Simulation summary

Calculations on In2B3As5 (Imm2) with PET-OMAD-S (machine-learned potential) yield a lowest ω_opt(Γ) (< 0 if imaginary) of 59.83 1/cm.
With PET-OMat-S (machine-learned potential), we obtain for K₄Au₆S₅ (P31m, #157) a lowest ω_opt(Γ) (< 0 if imaginary) of 21.81 1/cm.
With PET-OMAD-S (machine-learned potential), we obtain for Ba3Mg2Bi3 (P-4m2) a lowest ω_opt(Γ) (< 0 if imaginary) of -36.81 1/cm.
Calculations on an ultrathin sheet of niobium disulphide with GFN1-xTB (tight binding) yield a lowest ω_opt(Γ) (< 0 if imaginary) of 188.4 1/cm.
With PBE+D3(BJ), we obtain for In4P2AsSb (P-42m) a lowest ω_opt(Γ) (< 0 if imaginary) of 45.61 1/cm.
With DFT (PBEsol), we obtain for SrGa2 (P6/mmm) (+0.8% uniaxial strain along [1-100]) a lowest ω_opt(Γ) (< 0 if imaginary) of 70.86 1/cm.
Calculations on InGaAl₂Sb₄ (P4̄m2, #115) with r2SCAN meta-GGA yield a lowest ω_opt(Γ) (< 0 if imaginary) of 44.86 1/cm.
Calculations on Ge₃Si₅ (Pmm2, #25) (biaxially strained by +2% in the (001) plane) with DFT (PBEsol) yield a lowest ω_opt(Γ) (< 0 if imaginary) of 79.42 1/cm.
Calculations on Ge₃Si (C2/m, #12) with DFT-LDA yield a lowest ω_opt(Γ) (< 0 if imaginary) of 62.03 1/cm.
Calculations on an ultrathin sheet of germanium monosulfide with PET-OMAD-S (machine-learned potential) yield a lowest ω_opt(Γ) (< 0 if imaginary) of 86.37 1/cm.
With PET-MAD-S 1.6 (machine-learned potential), we obtain for InGa₂Bi₃ (P3m1, #156) a lowest ω_opt(Γ) (< 0 if imaginary) of 29.89 1/cm.
With GFN1-xTB (tight binding), we obtain for Ga5AlPAs5 (P3m1) a lowest ω_opt(Γ) (< 0 if imaginary) of 32.31 1/cm.
With MACE-MPA-0 (machine-learned potential), we obtain for PtNi₃Ge₄ (P2₁/m, #11) a lowest ω_opt(Γ) (< 0 if imaginary) of 62.92 1/cm.
With EAM (force field), we obtain for FeNi₅ (P3̄m1, #164) a lowest ω_opt(Γ) (< 0 if imaginary) of 81.45 1/cm.
Calculations on TiHfCN (P4/mmm) with DFT (PBE) yield a lowest ω_opt(Γ) (< 0 if imaginary) of 217.2 1/cm.
With PBE+D3(BJ), we obtain for 2H-tungsten diselenide (P6₃/mmc, #194) a lowest ω_opt(Γ) (< 0 if imaginary) of 26.39 1/cm.
With rVV10, we obtain for Pb₃BrI₅ (P3m1, #156) a lowest ω_opt(Γ) (< 0 if imaginary) of 15.11 1/cm.
Calculations on HgSiNP (P3m1, #156) (+1.5% axial strain along [112̄0] at fixed cross-section) with DFT (PBE) yield a lowest ω_opt(Γ) (< 0 if imaginary) of 61.47 1/cm.
Calculations on wurtzite SiGe (P63mc) (+2.4% biaxial strain in the (0001) plane) with DFT-LDA yield a lowest ω_opt(Γ) (< 0 if imaginary) of 69.79 1/cm.
With revPBE, we obtain for aluminum diboride (P6/mmm, #191) a lowest ω_opt(Γ) (< 0 if imaginary) of 282.1 1/cm.
Calculations on IrCu (P6̄m2, #187) with PET-OMat-S (machine-learned potential) yield a lowest ω_opt(Γ) (< 0 if imaginary) of 95.05 1/cm.
With DFT (PBEsol), we obtain for tr3-calcium disilicide (biaxially strained by +2.4% in the (0001) plane) a lowest ω_opt(Γ) (< 0 if imaginary) of 164.3 1/cm.
With DFT (PBE), we obtain for Ba₂TiSnO₆ (P4/mmm, #123) a lowest ω_opt(Γ) (< 0 if imaginary) of -307.1 1/cm and an average electronic part of the relative permittivity of 5.459.
With MACE-MPA-0 (machine-learned potential), we obtain for Zr₂PbO₃ (P6̄m2, #187) (remark: doubtful: it relaxed to a cell whose proportions differ from the given one's by over 8%) a lowest ω_opt(Γ) (< 0 if imaginary) of -85.96 1/cm.
Calculations on L12 TaIr₃ (Pm3̄m, #221) (biaxially strained by +1.5% in the (001) plane) with vdW-DF-C09 yield a lowest ω_opt(Γ) (< 0 if imaginary) of 118.9 1/cm.
With PET-MAD-S 1.6 (machine-learned potential), we obtain for YGaN2 (P-4m2) (on the lattice of InGaN2) a lowest ω_opt(Γ) (< 0 if imaginary) of 171.4 1/cm.
Calculations on D019 Ti3Ga (P63/mmc) (-1.5% biaxial strain in the (0001) plane) with PET-OMat-S (machine-learned potential) yield a lowest ω_opt(Γ) (< 0 if imaginary) of 133.1 1/cm.
With PET-MAD-S 1.6 (machine-learned potential), we obtain for half-Heusler hafnium nickel tin (F4̄3m, #216) (ε_[111] = -1.5%, uniaxial) a lowest ω_opt(Γ) (< 0 if imaginary) of 171.4 1/cm.
With DFT (PBEsol), we obtain for t-hafnia (ε_[001] = -1.5%, uniaxial) a lowest ω_opt(Γ) (< 0 if imaginary) of 105.9 1/cm and an average electronic part of the relative permittivity of 5.165. In the lab, unstrained HfO2 (phase not stated) shows an electronic permittivity of 4 (refractive index squared).
With DFT (PBE), we obtain for HfNbC2 (P4/mmm) a lowest ω_opt(Γ) (< 0 if imaginary) of 187.5 1/cm.
With DFT (PBE), we obtain for beta-Si3N4 (P63/m) (+2.25% uniaxial strain along [0001], other dimensions held) a lowest ω_opt(Γ) (< 0 if imaginary) of 174.6 1/cm.
With PET-OMat-S (machine-learned potential), we obtain for an ultrathin sheet of TaWS₄ (in-plane strain: +1.2%, biaxial) a lowest ω_opt(Γ) (< 0 if imaginary) of 111.1 1/cm.